vanadium rhodium arsenide VRhAs (Pnma) by PBE → magnetic moment per atom 0.00 Bohr magnetons per atom
intermetallic Fe2Co3Ni3 (Pmc21) by LDA → magnetic moment per atom 1.42 Bohr magnetons per atom
intermetallic Mn3Fe3Sn2 (P-6m2), -3% biaxial strain in the (0001) plane by PBE → magnetic moment per atom 1.46 Bohr magnetons per atom
nickel oxide NiO, free-standing 2D crystal, -1.5% biaxial strain in its plane by PBE → magnetic moment per atom 0.50 Bohr magnetons per atom
intermetallic Fe6PtNi (P4/mmm), +0.75% uniaxial strain along [110] by PBEsol → magnetic moment per atom 2.13 Bohr magnetons per atom
Pt4GeV (P-6m2), +1.2% biaxial strain in the (0001) plane by LAK → magnetic moment per atom 0.30 Bohr magnetons per atom
lithium vanadium fluoride Li3VF6 (P21/c) by PBE+U → magnetic moment per atom 0.20 Bohr magnetons per atom
cobalt vanadium nitride CoVN2 (R-3m) by r²SCAN → magnetic moment per atom 0.50 Bohr magnetons per atom
intermetallic CoPdNi (P-3m1) by LDA (VWN) → magnetic moment per atom 0.89 Bohr magnetons per atom
intermetallic FeMnNi (Fmm2) by PBEsol → magnetic moment per atom 0.00 Bohr magnetons per atom
barium lanthanum iron oxide BaLaFe2O6 (Fm-3m) by r²SCAN → magnetic moment per atom 0.81 Bohr magnetons per atom
intermetallic Pd2CoNi (P-6m2) by PBEsol (remark: doubtful) → magnetic moment per atom 0.81 Bohr magnetons per atom
MnTe2 (Pa-3), on the lattice of RuTe2 by LDA → magnetic moment per atom 0.84 Bohr magnetons per atom
L12 Ni3Pt by PBE → magnetic moment per atom 0.59 Bohr magnetons per atom; vs measured: saturation moment per atom 0.38 μB (Cu3Au type (L1_2), ordered, annealed, ordered; extrapolated to 0 K)
intermetallic Na10GdSn12 (I-43m) by PBE+U → magnetic moment per atom 0.31 Bohr magnetons per atom
manganese selenide MnSe, free-standing 2D crystal by LDA (remark: not the ground state) → magnetic moment per atom 0.64 Bohr magnetons per atom
BiVN2F2 (Cmmm), +4.5% shear strain between [001] and [100] by PBE → magnetic moment per atom 0.19 Bohr magnetons per atom
CuCo2CrO4 (C2/m), +1% biaxial strain in the (001) plane by PBEsol → magnetic moment per atom 0.53 Bohr magnetons per atom
lanthanum iron aluminum oxide La3FeAl2O9 (P-3m1), +5.4% shear strain between [1-100] and [11-20] by PBE (remark: doubtful) → magnetic moment per atom 0.33 Bohr magnetons per atom
titanium vanadium iodide TiVI6 (P-31m) by LDA (VWN) → magnetic moment per atom 0.31 Bohr magnetons per atom
intermetallic Co2Ir (I4/mmm), at 5 GPa by PW91 → magnetic moment per atom 0.00 Bohr magnetons per atom
Mo2HfTiO8 (Immm) by PBE → magnetic moment per atom 0.33 Bohr magnetons per atom
hcp Co, +1% biaxial strain in the (0001) plane by PBE → magnetic moment per atom 1.59 Bohr magnetons per atom; vs measured: unstrained Co (P63/mmc): saturation moment per atom 1.72 μB (from saturation magnetisation)
intermetallic CoFe (Imma) by PBEsol → magnetic moment per atom 2.17 Bohr magnetons per atom; vs measured: CoFe (Pm-3m): saturation moment per atom 2.5 μB (0 K)